monoclinic Al7BN8 (space group Cm), iridium atom occupying a boron lattice site (Ir_B), atomically ordered alloy | r2SCAN meta-GGA | Bader charge on Ir for defect charge state q = +2: 1.34 e | Bader charge on Ir for defect charge state q = +1: 1.11 e | Bader charge on Ir for defect charge state q = 0: 0.84 e | Bader charge on Ir for defect charge state q = -3: -0.55 e | Bader charge on Ir for defect charge state q = -4: -1.24 e